First-principles data

r²SCAN+rVV10 predicts that CuBi2S3 (P-1) has a computed Eg^dir (with SOC) of 0.51 eV.